Relaxed structures from a DFT study of these cases:
- C on O's site with added F near the interface of amorphous HfO2 on amorphous InGaZnO4
- C on O's site near the interface of amorphous HfO2 on amorphous InGaZnO4

They can include metastable forms and reference structures, such as a clean host or a free molecule. Learned potentials proposed many of the starting structures, and made any amorphous part.

A periodic cell (CFGa20Hf40In20O159Zn20, net moment 1 μB), relaxed in r2SCAN:
261
Lattice="11 0 0 0 11 0 0 0 26.3517" pbc="T T T"
O 7.87 1.029 0.034
O 6.061 8.384 0.065
In 1.726 9.319 0.225
O 5.181 0.074 0.441
O 4.367 5.714 0.427
Ga 0.86 4.35 0.726
O 3.444 8.275 0.666
O 10.345 5.584 0.846
In 9.496 2.172 0.908
Zn 5.251 2.012 0.999
O 0.229 7.957 1.106
O 7.616 9.772 1.512
Zn 7.009 7.528 1.577
O 7.189 5.44 1.699
In 4.854 9.575 1.821
O 0.756 10.3 1.831
In 1.889 1.055 1.915
In 9.7 9.582 1.862
O 0.789 2.873 2.001
O 1.847 5.4 1.962
Zn 7.285 0.584 2.083
O 3.676 2.161 2.179
Ga 9.004 5.524 2.242
In 3.664 6.603 2.226
O 6.671 2.418 2.325
O 8.816 7.476 2.28
Ga 0.683 6.802 2.482
O 9.286 0.821 2.615
O 9.241 3.665 2.652
O 5.395 7.76 2.757
O 3.219 10.468 2.805
Zn 2.945 3.778 2.874
Zn 6.226 4.191 2.915
O 2.014 7.849 3.142
O 4.527 4.872 3.42
O 5.859 10.863 3.398
O 10.482 5.95 3.625
Ga 1.642 9.642 3.572
Zn 4.251 0.954 3.706
In 0.122 3.865 3.811
Zn 8.176 2.459 3.877
O 10.382 9.297 3.92
O 1.248 0.639 4.074
O 7.737 5.994 4.522
In 9.182 7.618 4.536
In 10.224 0.384 4.594
O 2.022 4.044 4.573
In 5.868 7.201 4.722
Ga 6.864 10.405 4.845
O 3.756 6.841 4.903
O 6.776 3.304 5.013
O 7.348 8.681 4.966
O 8.191 0.722 5.198
O 10.206 2.631 5.189
O 3.774 1.762 5.378
O 2.177 9.494 5.41
In 3.728 4.809 5.502
Ga 7.318 4.822 5.892
In 2.078 0.64 6.078
Zn 5.45 2.198 6.09
Ga 3.076 8.041 6.07
O 6.01 0.123 6.33
O 5.703 5.642 6.302
O 9.947 7.539 6.51
O 0.034 10.719 6.469
O 4.808 8.51 6.713
Zn 0.458 8.795 6.769
Ga 10.673 3.06 6.934
Ga 7.767 1.007 7.075
O 0.116 4.792 7.328
O 1.879 7.445 7.313
O 8.381 4.866 7.402
O 3.374 4.495 7.53
Ga 4.93 10.175 7.485
O 1.051 1.929 7.564
Ga 9.783 6.093 7.594
O 6.494 2.263 7.733
Zn 5.657 7.017 7.684
O 9.232 2.177 7.779
O 3.213 10.796 7.76
Zn 1.791 5.611 7.938
O 8.538 10.57 7.932
In 10.459 0.382 8.39
O 7.318 7.259 8.622
O 0.684 9.52 8.846
In 7.867 3.468 8.969
O 5.867 10.415 9.041
Zn 2.165 2.346 9.082
Ga 4.273 4.597 9.203
In 7.774 9.165 9.184
O 4.59 6.549 9.251
Ga 2.409 10.129 9.317
O 10.301 6.58 9.36
Zn 5.463 1.503 9.456
O 3.953 2.792 9.67
O 2.43 5.543 9.903
O 6.131 4.535 9.964
Ga 10.981 8.252 10.023
O 3.671 9.043 10.13
O 2.116 0.631 10.274
O 9.989 0.786 10.348
O 7.136 2.025 10.343
O 0.969 3.024 10.518
In 6.388 6.619 10.487
Ga 3.21 7.233 10.472
O 9.398 8.948 10.624
O 8.991 3.93 10.756
Ga 9.642 5.649 10.848
Ga 5.191 9.893 10.867
O 6.662 8.754 10.995
O 1.45 7.867 11.076
O 5.048 0.66 11.254
Zn 0.571 1.231 11.295
Ga 1.627 4.527 11.258
In 8.236 0.639 11.377
O 8.151 6.387 11.624
Zn 6.722 3.385 11.729
In 3.401 1.787 11.905
O 4.553 6.939 11.916
O 0.076 5.275 11.959
O 3.205 4.154 12.119
In 8.532 8.36 12.518
In 9.867 3.243 12.65
O 0.582 10.023 12.73
Ga 4.274 5.358 12.839
F 5.255 9.697 12.928
O 7.909 2.126 12.958
Ga 1.107 8.17 12.959
O 10.772 1.438 13.134
O 5.951 4.496 13.128
O 2.695 9.834 13.053
O 8.283 10.456 13.085
C 1.703 10.622 13.14
O 10.396 7.51 13.283
O 2.044 6.632 13.532
Zn 7.562 5.718 13.65
Zn 5.416 7.854 13.684
O 0.814 3.673 13.862
O 9.24 4.734 13.944
O 7.223 7.573 13.89
Zn 10.055 10.684 13.933
Hf 0.273 5.613 14.136
Hf 1.526 1.673 14.361
Zn 4.108 10.278 14.468
O 4.351 5.919 14.637
Hf 7.436 1.093 14.698
O 1.481 8.585 15.015
O 5.912 2.402 15.225
O 0.385 0.004 15.398
O 3.112 0.639 15.361
Hf 2.866 7.194 15.429
O 4.499 8.545 15.356
Hf 5.3 4.307 15.466
O 8.729 2.503 15.63
O 8.784 10.988 15.602
O 7.093 5.236 15.687
O 5.857 10.888 15.651
O 10.179 6.047 15.849
O 3.502 3.255 15.897
O 1.669 5.56 15.899
O 0.786 2.276 16.147
Hf 8.918 4.485 16.127
Hf 4.564 1.5 16.514
Hf 10.056 1.237 16.612
Hf 0.944 9.563 16.777
O 7.436 7.837 16.954
Hf 5.934 9.163 16.989
O 2.232 7.793 17.298
O 10.578 8.137 17.281
Hf 1.869 3.418 17.424
O 10.779 4.201 17.436
Hf 0.473 6.302 17.447
O 5.371 4.427 17.454
O 10.308 10.594 17.834
O 5.01 7.537 17.887
O 8.238 4.685 17.977
O 5.894 1.567 18.051
Hf 6.659 6.1 18.122
O 2.164 10.371 18.128
O 3.435 2.238 18.201
Hf 8.852 8.668 18.238
O 9.28 1.922 18.347
O 7.414 10.104 18.305
O 4.836 10.074 18.48
O 1.995 5.163 18.575
O 1.014 2.22 18.861
Hf 3.407 8.555 19.003
Hf 5.208 3.281 19.222
Hf 9.909 3.722 19.266
O 10.52 6.021 19.298
O 8.048 7.14 19.303
Hf 2.499 0.879 19.642
Hf 6.213 0.289 19.713
Hf 9.741 0.409 19.705
O 1.542 7.824 19.749
O 5.763 5.359 19.755
O 9.876 9.114 19.965
O 6.783 2.542 20.24
O 4.502 1.312 20.347
Hf 1.34 5.805 20.408
O 8.629 4.661 20.489
O 0.545 0.184 20.602
O 4.173 7.632 20.631
O 2.908 9.961 20.559
O 8.052 0.092 20.732
O 9.711 2.171 20.8
O 4.073 3.86 20.787
O 0.366 4.099 20.812
Hf 9.2 6.538 20.956
Hf 0.711 9.144 21.098
O 2.264 1.989 21.405
O 5.946 9.92 21.42
Hf 4.632 5.757 21.589
Hf 7.537 3.571 21.802
O 0.077 7.02 21.754
Hf 0.393 2.284 21.904
O 7.942 7.795 21.885
O 2.507 5.961 22.005
Hf 4.13 9.231 22.232
Hf 4.096 2.35 22.328
O 6.475 5.223 22.276
Hf 7.871 9.759 22.344
O 10.065 9.584 22.539
O 2.04 8.699 22.598
O 4.003 0.222 22.819
O 8.882 5.526 22.843
O 6.134 2.437 22.896
O 5.057 7.395 23.064
O 4.12 4.302 23.209
O 8.698 2.87 23.315
O 0.587 0.823 23.453
Hf 1.492 6.976 23.481
O 0.395 3.412 23.56
Hf 7.21 6.724 23.572
O 8.481 0.101 23.955
O 7.219 8.777 24.066
O 3.249 2.121 24.291
Hf 9.665 4.403 24.404
Hf 10.357 10.432 24.376
O 6.094 0.308 24.546
O 3.926 9.261 24.491
Hf 7.269 1.999 24.602
O 0.044 6.028 24.584
O 2.913 6.348 24.708
Hf 4.101 0.235 24.854
O 5.859 5.833 24.875
O 0.585 8.626 24.875
Hf 1.184 2.047 25.021
Hf 3.978 4.346 25.179
O 8.463 6.356 25.23
Hf 4.551 7.42 25.326
O 5.55 3.064 25.727
O 8.208 3.608 25.662
Hf 7.241 10.021 25.767
O 10.763 0.788 25.913
O 10.726 3.315 25.948
Hf 10.128 7.28 25.879
O 9.271 9.247 25.881
O 2.235 3.693 26
O 2.364 0.393 26.096
Zn 6.806 4.839 26.267

A periodic cell (CFGa20Hf40In20O159Zn20, charge -1), relaxed in r2SCAN:
261
Lattice="11 0 0 0 11 0 0 0 26.3517" pbc="T T T"
O 7.87 1.031 0.052
O 6.062 8.379 0.063
In 1.732 9.303 0.221
O 4.373 5.714 0.445
O 5.183 0.071 0.451
Ga 0.855 4.349 0.72
O 3.45 8.271 0.681
In 9.507 2.16 0.916
O 10.342 5.579 0.862
Zn 5.266 2.008 1.009
O 0.23 7.95 1.101
O 7.603 9.764 1.517
Zn 7.019 7.528 1.568
O 7.193 5.433 1.707
In 4.854 9.576 1.828
O 0.758 10.287 1.819
In 1.883 1.045 1.905
O 1.85 5.402 1.942
In 9.696 9.583 1.851
O 0.786 2.871 1.999
Zn 7.297 0.583 2.094
O 3.67 2.148 2.16
In 3.662 6.612 2.244
Ga 9.001 5.519 2.258
O 8.824 7.474 2.272
O 6.666 2.409 2.361
Ga 0.673 6.785 2.467
O 9.306 0.777 2.586
O 9.23 3.652 2.661
O 5.413 7.761 2.746
Zn 2.925 3.766 2.831
O 3.21 10.46 2.814
Zn 6.237 4.199 2.933
O 1.992 7.844 3.13
O 4.515 4.849 3.386
O 5.851 10.86 3.389
O 10.479 5.941 3.622
Ga 1.611 9.635 3.553
Zn 4.252 0.955 3.697
In 0.118 3.859 3.816
Zn 8.145 2.503 3.919
O 10.386 9.298 3.91
O 1.22 0.655 4.043
O 2.022 4.063 4.531
O 7.757 6.015 4.522
In 9.194 7.625 4.537
In 10.193 0.392 4.58
In 5.886 7.269 4.721
O 3.765 6.867 4.811
O 7.377 8.727 4.935
Ga 6.853 10.441 4.852
O 6.72 3.39 5.009
O 8.155 0.792 5.158
O 10.175 2.63 5.173
O 3.758 1.787 5.343
In 3.75 4.848 5.42
O 2.123 9.482 5.385
Ga 7.298 4.88 5.921
In 2.038 0.674 6.03
Ga 3.061 8.033 6.009
Zn 5.404 2.236 6.113
O 5.962 0.177 6.293
O 5.736 5.789 6.311
O 0.006 10.745 6.44
O 9.957 7.517 6.502
O 4.794 8.564 6.597
Zn 0.451 8.802 6.72
Ga 10.671 3.042 6.923
Ga 7.751 1.056 7.067
O 0.125 4.79 7.188
O 1.877 7.399 7.236
O 3.432 4.495 7.398
O 8.336 4.921 7.447
Ga 4.847 10.217 7.406
O 1.062 1.944 7.5
Ga 9.805 6.058 7.577
O 6.51 2.328 7.691
Zn 5.778 7.207 7.677
O 3.12 10.809 7.678
O 9.223 2.225 7.79
Zn 1.813 5.55 7.836
O 8.489 10.56 7.801
In 10.386 0.356 8.373
O 7.282 7.583 8.772
O 0.594 9.45 8.76
Zn 2.209 2.369 9.012
In 7.88 3.497 9.039
O 5.712 10.471 8.98
Ga 4.331 4.645 9.087
O 4.625 6.604 9.115
Ga 2.27 10.178 9.233
Zn 5.425 1.554 9.446
O 10.247 6.399 9.366
O 3.982 2.859 9.522
In 7.756 9.465 9.458
O 2.523 5.471 9.752
O 6.155 4.64 9.894
Ga 10.935 8.092 9.881
O 3.515 9.045 9.968
O 2.011 0.678 10.21
O 9.968 0.788 10.315
O 7.049 2.114 10.349
O 0.923 3.184 10.263
Ga 3.244 7.19 10.295
In 6.367 6.693 10.502
O 9.526 8.824 10.725
Ga 4.984 9.954 10.696
O 1.442 7.639 10.839
O 8.93 3.859 10.983
Ga 9.644 5.54 10.993
Ga 1.639 4.572 11.144
O 4.883 0.68 11.185
Zn 0.464 1.534 11.168
In 8.103 0.494 11.268
O 6.173 8.713 11.334
O 8.155 6.433 11.633
Zn 6.679 3.392 11.738
O 4.418 6.851 11.827
In 3.3 1.715 12.01
O 0.207 5.41 11.993
O 3.113 4.16 12.15
In 8.708 8.316 12.623
Ga 1.235 8.011 12.654
C 2.137 9.725 12.839
O 3.406 9.854 12.837
Ga 4.213 5.361 12.874
O 7.703 1.934 12.97
O 10.806 1.519 13.058
In 9.482 3.082 13.11
O 5.933 4.498 13.125
O 1.391 10.725 13.1
O 8.578 10.39 13.159
Zn 5.549 8.294 13.263
O 10.592 7.729 13.405
F 5.902 10.443 13.425
O 2.102 6.699 13.646
Zn 10.374 10.605 13.645
Zn 7.442 5.81 13.694
O 9.252 4.955 13.896
O 7.222 7.677 13.886
O 0.785 3.671 14.099
Hf 0.366 5.609 14.166
Hf 1.428 1.716 14.435
Hf 7.089 0.658 14.505
O 4.309 5.75 14.701
Zn 3.851 10.101 14.799
O 5.887 2.25 15.203
O 4.737 8.411 15.212
O 2.027 8.939 15.17
O 3.006 0.687 15.387
O 9.097 2.702 15.399
O 0.191 10.975 15.364
Hf 5.343 4.202 15.455
Hf 3.03 7.201 15.487
O 7.111 5.197 15.682
O 8.391 0.107 15.795
O 1.73 5.608 15.938
O 10.261 6.111 15.854
O 5.61 10.798 15.916
O 3.509 3.246 15.97
Hf 9.006 4.567 16.113
O 0.802 2.144 16.29
Hf 9.878 1.194 16.537
Hf 4.517 1.466 16.573
Hf 1.002 9.629 16.781
O 7.485 7.77 16.975
Hf 5.954 9.069 17.036
O 10.655 8.178 17.262
O 10.844 4.246 17.439
O 2.265 7.763 17.357
Hf 1.862 3.408 17.457
O 5.451 4.335 17.463
Hf 0.56 6.343 17.473
O 4.978 7.457 17.84
O 10.269 10.598 17.848
O 8.296 4.676 17.971
O 5.855 1.519 18.116
Hf 6.696 6.033 18.116
Hf 8.897 8.647 18.242
O 2.185 10.41 18.158
O 9.281 1.953 18.317
O 3.41 2.219 18.267
O 7.42 10.028 18.361
O 2.034 5.16 18.634
O 4.87 9.959 18.601
O 1.006 2.3 18.993
Hf 3.409 8.521 19.043
Hf 5.212 3.249 19.245
Hf 9.944 3.729 19.246
O 10.543 6.033 19.309
O 8.061 7.116 19.314
Hf 6.197 0.227 19.733
Hf 9.731 0.427 19.687
Hf 2.482 0.896 19.7
O 5.765 5.336 19.755
O 1.54 7.818 19.787
O 9.893 9.074 19.985
O 6.787 2.539 20.266
O 4.497 1.287 20.399
Hf 1.346 5.797 20.438
O 8.645 4.661 20.484
O 0.522 0.189 20.616
O 2.884 9.948 20.596
O 8.057 0.072 20.736
O 4.186 7.608 20.655
O 9.69 2.184 20.788
O 4.078 3.844 20.816
O 0.339 4.128 20.878
Hf 9.213 6.535 20.951
Hf 0.709 9.144 21.12
O 2.261 1.984 21.474
O 5.951 9.902 21.471
Hf 4.643 5.732 21.597
Hf 7.569 3.564 21.796
O 0.081 7.021 21.79
Hf 0.375 2.295 21.901
O 7.949 7.785 21.898
O 2.521 5.953 22.033
O 6.486 5.213 22.279
Hf 4.125 9.221 22.261
Hf 4.111 2.34 22.35
Hf 7.88 9.746 22.353
O 2.043 8.691 22.63
O 10.067 9.578 22.561
O 4.002 0.209 22.845
O 6.154 2.439 22.918
O 8.884 5.511 22.853
O 5.063 7.387 23.09
O 4.133 4.294 23.231
O 8.73 2.848 23.311
O 0.575 0.823 23.462
Hf 1.493 6.965 23.493
O 0.407 3.408 23.575
Hf 7.211 6.715 23.577
O 8.483 0.102 23.972
O 7.238 8.77 24.081
O 3.264 2.115 24.32
Hf 9.672 4.395 24.4
Hf 10.36 10.432 24.387
O 3.924 9.252 24.514
O 6.098 0.305 24.56
Hf 7.291 1.986 24.596
O 0.046 6.018 24.606
O 2.912 6.339 24.732
Hf 4.106 0.229 24.874
O 5.862 5.82 24.888
O 0.577 8.622 24.883
Hf 1.188 2.045 25.021
Hf 3.985 4.339 25.197
O 8.459 6.354 25.241
Hf 4.555 7.405 25.337
O 8.209 3.604 25.65
O 5.558 3.067 25.752
Hf 7.239 10.017 25.775
O 10.771 0.789 25.927
Hf 10.121 7.274 25.885
O 9.273 9.251 25.9
O 10.723 3.31 25.954
O 2.235 3.687 26.009
O 2.363 0.377 26.102
Zn 6.807 4.822 26.276

A periodic cell (CFGa20Hf40In20O159Zn20, charge -1), relaxed in r2SCAN:
261
Lattice="11 0 0 0 11 0 0 0 26.3517" pbc="T T T"
O 7.88 1.031 0.055
O 6.068 8.378 0.067
In 1.736 9.302 0.22
O 5.187 0.076 0.449
O 4.378 5.714 0.444
Ga 0.866 4.347 0.715
O 3.453 8.267 0.678
O 10.352 5.578 0.85
In 9.527 2.153 0.916
Zn 5.271 2.011 1.013
O 0.231 7.948 1.1
O 7.613 9.765 1.516
Zn 7.017 7.531 1.583
O 7.197 5.435 1.705
In 4.859 9.576 1.823
O 0.76 10.288 1.82
In 1.886 1.051 1.895
O 1.854 5.397 1.95
In 9.701 9.577 1.856
O 0.776 2.867 1.988
Zn 7.306 0.589 2.092
O 3.669 2.16 2.158
Ga 9.012 5.519 2.242
In 3.67 6.608 2.247
O 8.824 7.471 2.284
O 6.66 2.41 2.384
Ga 0.679 6.788 2.471
O 9.309 0.779 2.593
O 9.232 3.655 2.653
O 5.41 7.764 2.76
O 3.212 10.477 2.792
Zn 2.94 3.771 2.853
Zn 6.246 4.207 2.941
O 1.998 7.849 3.13
O 4.526 4.849 3.413
O 5.853 10.861 3.382
Ga 1.624 9.646 3.546
O 10.481 5.939 3.62
Zn 4.255 0.962 3.691
In 0.12 3.854 3.807
Zn 8.161 2.51 3.934
O 10.383 9.296 3.918
O 1.213 0.674 4.044
O 2.018 4.064 4.543
O 7.734 6.021 4.547
In 9.187 7.62 4.543
In 10.198 0.382 4.593
In 5.871 7.271 4.748
O 3.753 6.858 4.82
Ga 6.86 10.439 4.84
O 7.372 8.726 4.934
O 6.744 3.386 5.046
O 8.164 0.782 5.168
O 10.157 2.648 5.173
O 3.763 1.802 5.339
O 2.182 9.532 5.354
In 3.735 4.849 5.455
In 2.047 0.678 6.029
Ga 7.291 4.894 5.952
Ga 3.046 8.054 5.986
Zn 5.424 2.227 6.094
O 5.963 0.169 6.283
O 5.712 5.779 6.345
O 9.921 7.528 6.52
O 0.03 10.725 6.461
O 4.789 8.545 6.599
Zn 0.413 8.797 6.791
Ga 10.636 3.073 6.925
Ga 7.743 1.038 7.078
O 0.092 4.813 7.245
O 1.846 7.438 7.203
O 3.383 4.534 7.446
Ga 4.851 10.204 7.396
O 1.037 1.967 7.477
O 8.324 4.945 7.481
Ga 9.784 6.098 7.631
O 6.476 2.289 7.723
Zn 5.718 7.189 7.729
O 3.131 10.811 7.684
O 9.192 2.231 7.78
O 8.51 10.548 7.801
Zn 1.775 5.614 7.865
In 10.392 0.379 8.376
O 7.238 7.583 8.813
O 0.591 9.451 8.836
Zn 2.173 2.418 8.979
In 7.833 3.499 9.044
O 5.745 10.418 8.957
Ga 4.304 4.687 9.119
O 4.557 6.631 9.193
Ga 2.282 10.186 9.244
Zn 5.392 1.59 9.431
O 10.273 6.498 9.408
In 7.782 9.463 9.459
O 3.927 2.907 9.582
O 2.402 5.578 9.794
O 6.13 4.67 9.854
O 3.508 9.048 9.991
Ga 10.979 8.168 10.071
O 1.994 0.714 10.151
O 9.909 0.821 10.303
O 0.908 3.157 10.297
O 6.992 2.137 10.392
Ga 3.173 7.232 10.424
In 6.325 6.703 10.537
Ga 5.007 9.95 10.658
O 9.472 8.82 10.81
O 8.916 3.918 10.896
Ga 9.583 5.623 10.958
O 4.78 0.668 11.083
Zn 0.47 1.442 11.141
Ga 1.566 4.596 11.143
O 1.45 7.781 11.113
In 8.051 0.501 11.284
O 6.126 8.741 11.448
O 8.095 6.439 11.679
Zn 6.73 3.377 11.828
In 3.291 1.838 11.908
O 4.422 6.848 11.888
O 0.085 5.298 12.004
O 3.08 4.17 12.097
In 8.663 8.32 12.709
O 0.875 10.019 12.66
O 7.894 2.012 12.937
In 9.725 3.149 12.877
Ga 4.146 5.344 12.902
O 10.924 1.455 13.044
Ga 1.193 8.154 12.988
O 3.013 9.948 12.971
C 1.953 10.652 13.121
O 5.886 4.482 13.151
O 8.478 10.415 13.19
Zn 5.502 8.14 13.277
O 10.502 7.543 13.432
F 5.871 10.926 13.414
O 2.108 6.616 13.567
Zn 7.443 5.767 13.721
Zn 10.262 10.686 13.671
O 9.183 4.83 13.94
O 7.186 7.635 13.955
O 0.705 3.644 14.053
Hf 0.311 5.606 14.173
Hf 1.555 1.649 14.438
Zn 4.218 10.316 14.517
Hf 7.307 0.844 14.595
O 4.282 5.753 14.716
O 1.658 8.67 14.97
O 4.627 8.487 15.085
O 5.903 2.28 15.242
O 0.266 10.951 15.317
Hf 2.99 7.215 15.424
O 3.067 0.542 15.478
O 8.87 2.504 15.468
Hf 5.3 4.196 15.468
O 7.081 5.175 15.732
O 8.519 10.942 15.811
O 3.461 3.163 15.906
O 1.694 5.607 15.896
O 10.191 6.017 15.88
O 5.748 10.812 15.913
Hf 8.956 4.431 16.096
O 0.803 2.114 16.265
Hf 9.938 1.135 16.549
Hf 4.556 1.43 16.583
Hf 1.01 9.582 16.732
O 7.497 7.763 16.959
Hf 6.002 9.1 17.034
O 10.659 8.14 17.234
O 2.29 7.823 17.277
O 10.829 4.177 17.433
Hf 0.528 6.291 17.432
Hf 1.857 3.351 17.453
O 5.375 4.327 17.462
O 4.991 7.48 17.793
O 10.341 10.551 17.846
O 8.272 4.612 17.969
O 5.896 1.518 18.123
Hf 6.704 6.016 18.073
O 2.194 10.363 18.15
Hf 8.915 8.616 18.22
O 9.301 1.894 18.322
O 3.436 2.196 18.255
O 7.442 10.006 18.368
O 2.024 5.139 18.583
O 4.89 9.982 18.578
O 1.028 2.238 18.971
Hf 3.425 8.529 19
Hf 5.222 3.24 19.246
Hf 9.929 3.69 19.243
O 10.544 6.007 19.289
O 8.072 7.083 19.285
Hf 6.222 0.232 19.742
Hf 9.759 0.387 19.687
Hf 2.505 0.856 19.683
O 5.779 5.327 19.731
O 1.565 7.793 19.746
O 9.905 9.037 19.974
O 6.802 2.529 20.276
O 4.517 1.278 20.396
Hf 1.355 5.776 20.399
O 8.657 4.641 20.485
O 0.548 0.152 20.613
O 4.205 7.606 20.626
O 2.907 9.927 20.584
O 8.081 0.054 20.736
O 9.717 2.148 20.783
O 4.085 3.839 20.806
O 0.36 4.097 20.842
Hf 9.218 6.523 20.933
Hf 0.731 9.109 21.095
O 2.279 1.962 21.454
O 5.966 9.897 21.467
Hf 4.65 5.736 21.572
Hf 7.567 3.566 21.805
O 0.095 7.001 21.76
Hf 0.397 2.278 21.89
O 7.957 7.774 21.885
O 2.527 5.939 22.001
Hf 4.141 9.21 22.245
Hf 4.117 2.333 22.343
O 6.486 5.213 22.27
Hf 7.896 9.735 22.351
O 2.055 8.67 22.613
O 10.078 9.563 22.552
O 4.014 0.2 22.839
O 8.886 5.501 22.842
O 6.157 2.436 22.923
O 5.068 7.38 23.074
O 4.137 4.288 23.222
O 8.734 2.841 23.309
O 0.59 0.814 23.456
Hf 1.508 6.943 23.47
O 0.415 3.4 23.56
Hf 7.218 6.709 23.569
O 8.494 0.09 23.971
O 7.243 8.759 24.078
O 3.272 2.108 24.313
Hf 9.679 4.39 24.393
Hf 10.375 10.422 24.377
O 3.933 9.244 24.509
O 6.109 0.298 24.56
Hf 7.298 1.983 24.599
O 0.057 6.012 24.589
O 2.924 6.33 24.717
Hf 4.115 0.221 24.867
O 5.869 5.819 24.884
O 0.591 8.616 24.877
Hf 1.195 2.041 25.013
Hf 3.994 4.335 25.186
O 8.473 6.351 25.229
Hf 4.561 7.404 25.335
O 8.216 3.606 25.645
O 5.566 3.066 25.752
Hf 7.253 10.011 25.773
O 10.78 0.784 25.92
O 10.733 3.308 25.944
Hf 10.136 7.272 25.872
O 9.284 9.244 25.895
O 2.243 3.686 26.002
O 2.369 0.373 26.096
Zn 6.813 4.821 26.274
